{"formula": "dissociative electron capture by gaseous BH2(PH3) to give BH(PH3)⁻ and atomic hydrogen", "xc": "CCSD(T)//ωB97X-D3(BJ)", "remark": "not checked against measurements", "thermochemical onset at 0 K [eV]": 3.70}
{"formula": "the gas-phase ion-pair formation e⁻ + MoCl2(CO) → MoCl(CO)⁺ + Cl⁻ + e⁻", "xc": "ωB97M-V//ωB97X-D3(BJ)", "remark": "not checked against measurements; a ground state's spin is unsure", "thermochemical onset at 0 K [eV]": 7.93}
{"formula": "gas-phase dissociative electron attachment e⁻ + SnH(NMe2) → Sn(NMe2)⁻ + H", "xc": "ωB97M-V//ωB97X-D3(BJ)", "remark": "not checked against measurements", "thermochemical onset at 0 K [eV]": 2.10}
{"formula": "the gas-phase dissociative electron attachment e⁻ + ZrCpF → ZrF + Cp⁻", "xc": "PBE0-D3(BJ)//ωB97X-D3(BJ)", "remark": "not checked against measurements; a ground state's spin is unsure", "thermochemical onset at 0 K [eV]": 3.14}
{"formula": "dissociative ionization of gaseous IrO2(OH) into IrO(OH) + O⁺ + 2 e⁻ by electron impact", "xc": "CCSD(T)//ωB97X-D3(BJ)", "remark": "not checked against measurements; some of this molecule's thresholds have a large triples correction", "thermochemical onset at 0 K [eV]": 18.02}
{"formula": "electron-impact cracking of LaCl3(PH3) gas to LaCl2(PH3)⁺ + Cl + 2e⁻", "xc": "B2GP-PLYP-D3(BJ)//ωB97X-D3(BJ)", "remark": "not checked against measurements", "thermochemical onset at 0 K [eV]": 10.80}
{"formula": "gas-phase dissociative electron attachment e⁻ + SnMeI3 → SnI3⁻ + CH3", "xc": "ωB97M-V//ωB97X-D3(BJ)", "remark": "not checked against measurements", "thermochemical onset at 0 K [eV]": -1.26}
{"formula": "the gas-phase ion-pair formation e⁻ + NbOCl2 → NbOCl⁺ + Cl⁻ + e⁻", "xc": "CCSD(T)//ωB97X-D3(BJ)", "remark": "not checked against measurements; some of this molecule's thresholds have a large triples correction", "thermochemical onset at 0 K [eV]": 9.21}
{"formula": "the gas-phase dissociative electron attachment e⁻ + MgMe(NH2) → MgMe⁻ + NH2", "xc": "B2GP-PLYP-D3(BJ)//ωB97X-D3(BJ)", "remark": "not checked against measurements", "thermochemical onset at 0 K [eV]": 2.78}
{"formula": "dissociative electron capture by gaseous C2H5F to give C2H5⁻ and atomic fluorine", "case": "parent molecule: fluoroethane", "xc": "PBE0-D3(BJ)//ωB97X-D3(BJ)", "remark": "not checked against measurements", "thermochemical onset at 0 K [eV]": 5.08}
{"formula": "gas-phase dissociative ionization e⁻ + HfCl2(OEt) → HfCl(OEt) + Cl⁺ + 2 e⁻", "xc": "PBE0-D3(BJ)//ωB97X-D3(BJ)", "remark": "not checked against measurements; the spin-orbit correction may lower a closed shell slightly too much", "thermochemical onset at 0 K [eV]": 18.25}
{"formula": "gas-phase dissociative ionization e⁻ + GaMeBr → GaBr⁺ + CH3 + 2 e⁻", "xc": "B2GP-PLYP-D3(BJ)//ωB97X-D3(BJ)", "remark": "not checked against measurements", "thermochemical onset at 0 K [eV]": 10.38}